Calculated properties

* a-InGaZnO4, O atom (bonded to 4 Zn; 3.27 Å from the defect) at an O vacancy (charge +2; the missing O was bonded to 2 In and 2 Zn; nearest metals Zn at 2.2 Å, In at 2.4 Å, In at 2.4 Å, Ga at 3.0 Å and Zn at 3.5 Å): DFT-r2SCAN (remark: not checked against measurements; a learned potential made the glass; includes a lasting rearrangement of the glass; without the cell's charged background, about 0.2 eV higher per unit of positive charge; with the core hole its sign may differ) O 1s BE shift (initial state only) vs. mean O BE of the defect-free film 0.25 eV, change in the atom's initial-state O 1s binding energy on introducing the defect 0.11 eV